Task: estimate the r2SCAN+rVV10 result for the reaction Zr* + F* + CH3COOH(g) → Zr(CH3COO)* + HF(g) at a top Zr atom (originally bonded to 6 F) on (100) surface of β-ZrF4 (1.54 nm² cell) (remark: not checked against measurements).
Answer: reaction energy of the ligand's uptake -0.70 eV

Q: What does ωB97M-V//r2SCAN+rVV10 give for the reaction Hf(acnac)2* + F* + Hacnac(g) → Hf(acnac)3* + HF(g) (acnac = 4-iminopent-2-en-2-olate) at a top Hf atom (originally bonded to 6 F; already out on the surface, 6.3 Å from its lattice site) on fluorinated m-HfO2(-111) with 18.3 F/nm² (in a rebuilt form of the surface, 1.31 nm² cell) (remark: not checked against measurements; crowded by its periodic images; includes a rearrangement of the surface; the surface has many rebuilt forms, and lower ones may exist; the surface is metastable, as it has a lower form)?
A: The reaction energy of the ligand's uptake is 0.26 eV.

Q: What does r2SCAN+rVV10 give for the reaction Ga(NMe2)2* + F* + HNMe2(g) → Ga(NMe2)3* + HF(g) at the added Ga atom (originally bonded to 6 F) on GaF3(01-12) with one added GaF3 unit (2.01 nm² cell) (remark: not checked against measurements; a state may be metastable)?
A: The reaction energy of the ligand's uptake is 0.96 eV.

Q: What does HSE06-D3(BJ)//r2SCAN+rVV10 give for the reaction Hf(OCH3)2* + F* + Si(CH3)3(OCH3)(g) → Hf(OCH3)3* + SiF(CH3)3(g) at the added Hf atom (originally bonded to 6 F) on HfF4(100) with one added HfF4 unit (1.52 nm² cell) (remark: not checked against measurements)?
A: The reaction energy of the ligand's uptake is -0.51 eV.